Simulation summary

| crystal | space group | case | theory | result |
|---|---|---|---|---|
| TaO2 | Pbca | (302) surface, ending in 0.125 O (out of TaO2) over half a plane of TaO2, TaO1.875 (out of TaO2) and TaO2 | DFT-r2SCAN | outward relaxation of surface O atoms relative to the slab center -0.40 Å |
| monoclinic Ni7Si8(1 0 -1) surface | No. 10 | terminated by half a layer of Ni over Ni2Si2 | DFT-r2SCAN | outward relaxation of surface Ni atoms relative to the slab center 0.03 Å |